First-principles data

Formula & System & Method & Remark & Monolayer thickness (from the uncoated surface's top atom to the molecules', not counting H) [Å] \\
\hline
bare Ag(111) & ordered monolayer of the carboxylic acid C7HF5O2 (R-COOH → RCOO* + ½ H2, R = pentafluorophenyl), 3.47 molecules per nm², 2 per cell & rev-vdW-DF2 & this kind of calculation missed its lab check & 7.1 \\
(110) face of bare molybdenum & ordered monolayer of the phosphonic acid C11H26NO3P (R-PO(OH)2 → RPO3H* + ½ H2, R = 11-aminoundecyl), 4.77 molecules per nm², 1 per cell & rev-vdW-DF2 & this kind of calculation missed its lab check & 15.8 \\
bare GaN(10-10) & ordered monolayer of the alcohol C8H18O (R-OH → RO* + H*, R = octyl, H* on a surface anion), 3.04 molecules per nm², 1 per cell & rev-vdW-DF2 & this kind of calculation missed its lab check & 7.3 \\
bare RuAl(110) surface & ordered monolayer of the phosphonic acid C6H6F9O3P (R-PO(OH)2 → RPO3H* + ½ H2, R = 1H,1H,2H,2H-perfluorohexyl), 2.66 molecules per nm², 1 per cell & rev-vdW-DF2 & this kind of calculation missed its lab check; r2SCAN+rVV10's magnetism here may be an artefact & 8.8 \\
bare Al(111) & ordered monolayer of the thiol C18H38S (R-SH → RS* + ½ H2, R = octadecyl), 4.84 molecules per nm², 1 per cell & rev-vdW-DF2 & this kind of calculation missed its lab check & 21.2 \\
(0001) face of bare rhenium & ordered monolayer of the thiol C4H10S (R-SH → RS* + ½ H2, R = butyl), 5.08 molecules per nm², 1 per cell & rev-vdW-DF2 & this kind of calculation missed its lab check & 7.0 \\
(111) face of bare gold & ordered monolayer of the carboxylic acid C12H22O2 (R-COOH → RCOO* + ½ H2, R = undec-10-enyl), 4.58 molecules per nm², 1 per cell & rev-vdW-DF2 & this kind of calculation missed its lab check; without the herringbone reconstruction & 14.1 \\
bare MgO(100) & ordered monolayer of the sulfonic acid C10H5F17O3S (R-SO3H → RSO3* + H*, R = 1H,1H,2H,2H-perfluorodecyl, H* on a surface anion), 3.25 molecules per nm², 2 per cell & rev-vdW-DF2 & this kind of calculation missed its lab check & 14.9 \\
(111) face of bare platinum & ordered monolayer of the thiol C11H24OS (R-SH → RS* + ½ H2, R = 11-hydroxyundecyl), 5 molecules per nm², 1 per cell & rev-vdW-DF2 & this kind of calculation missed its lab check & 14.9 \\
(-111) face of bare monoclinic ZrO$_2$ & ordered monolayer of the alcohol C8H18O (R-OH → RO* + H*, R = octyl, H* on a surface anion), 4.51 molecules per nm², 2 per cell & rev-vdW-DF2 & this kind of calculation missed its lab check; protons moved, so the layer isn't quite the equation's product & 9.0 \\
bare NiAl(110) surface & ordered monolayer of the phosphonic acid C10H6F17O3P (R-PO(OH)2 → RPO3* + H2, R = 1H,1H,2H,2H-perfluorodecyl), 3.46 molecules per nm², 2 per cell & rev-vdW-DF2 & this kind of calculation missed its lab check & 14.5 \\
bare wurtzite ZnO(10-10) & ordered monolayer of the amine C6H7N (R-NH2 → RNH2*, R = phenyl), 3.98 molecules per nm², 2 per cell & rev-vdW-DF2 & this kind of calculation missed its lab check & 5.0 \\
clean rutile TiO$_2$(110) & ordered monolayer of the amine C12H27N (R-NH2 → RNH2*, R = dodecyl), 2.61 molecules per nm², 1 per cell & rev-vdW-DF2 & this kind of calculation missed its lab check; sensitive to the slab's thickness & 7.8 \\
clean rutile SnO$_2$(110) & ordered monolayer of the carboxylic acid C3H6O2 (R-COOH → RCOO* + H*, R = ethyl, H* on a surface anion), 4.66 molecules per nm², 2 per cell & rev-vdW-DF2 & this kind of calculation missed its lab check; sensitive to the slab's thickness; not every molecule is bonded to the surface; protons moved, so the layer isn't quite the equation's product & 4.2 \\
bare Ni(111) & ordered monolayer of the alcohol C4H10O (R-OH → RO* + ½ H2, R = butyl), 3.85 molecules per nm², 1 per cell & rev-vdW-DF2 & this kind of calculation missed its lab check & 4.6 \\
clean rutile GeO$_2$(110) & ordered monolayer of the phosphonic acid C8H19O3P (R-PO(OH)2 → RPO3H* + H*, R = octyl, H* on a surface anion), 2.8 molecules per nm², 1 per cell & rev-vdW-DF2 & this kind of calculation missed its lab check; sensitive to the slab's thickness & 6.9 \\
(110) face of bare tantalum & ordered monolayer of the alkyne C12H5F17 (R-C≡CH → RCC* + ½ H2, R = 1H,1H,2H,2H-perfluorodecyl), 3.26 molecules per nm², 1 per cell & rev-vdW-DF2 & this kind of calculation missed its lab check & 13.5 \\
hydroxyl-terminated α-Al$_2$O$_3$(0001) (bridging OH, 15.3 nm⁻²) & ordered monolayer of the aminosilane C15H36N2Si (O-H* + R-SiMe2(NMe2) → O-SiMe2R* + HNMe2, R = 11-aminoundecyl), 3.41 molecules per nm², 2 per cell & rev-vdW-DF2 & this kind of calculation missed its lab check & 13.2 \\
bare Co(0001) & ordered monolayer of the thiol C12H10S (R-SH → RS* + ½ H2, R = biphenyl-4-yl), 4.76 molecules per nm², 2 per cell & rev-vdW-DF2 & this kind of calculation missed its lab check & 10.4 \\
(110) face of bare niobium & ordered monolayer of the amine C8H19N (R-NH2 → RNH2*, R = octyl), 3.72 molecules per nm², 2 per cell & rev-vdW-DF2 & this kind of calculation missed its lab check & 9.0 \\
bare tetragonal SrTiO3(001), SrO-ended & ordered monolayer of the carboxylic acid C19H38O2 (R-COOH → RCOO* + H*, R = octadecyl, H* on a surface anion), 3.3 molecules per nm², 1 per cell & rev-vdW-DF2 & this kind of calculation missed its lab check & 15.5 \\
bare hexagonal La$_2$O$_3$(0001) & ordered monolayer of the sulfonic acid C18H38O3S (R-SO3H → RSO3* + H*, R = octadecyl, H* on a surface anion), 2.99 molecules per nm², 2 per cell & rev-vdW-DF2 & this kind of calculation missed its lab check; includes a rearrangement of the surface & 14.4 \\
bare TiN(100) & ordered monolayer of the carboxylic acid C7HF5O2 (R-COOH → RCOO* + ½ H2, R = pentafluorophenyl), 3.74 molecules per nm², 2 per cell & rev-vdW-DF2 & this kind of calculation missed its lab check & 8.0 \\
β-Si$_3$N$_4$(0001) with surface densities of 6.0 nm⁻² for OH and 6.0 nm⁻² for NH & ordered monolayer of the silanetriol C11H27NO3Si (O-H* + R-Si(OH)3 → O-Si(OH)2R* + H2O, R = 11-aminoundecyl), 2 molecules per nm², 1 per cell & rev-vdW-DF2 & this kind of calculation missed its lab check; the silanes aren't cross-linked & 7.2 \\